At the DFT-PBE level, Zn₂AgCo (space group No. 123) (ε_biax = +0.5% in the (001) plane) shows a volume of 14.0 Å³/atom.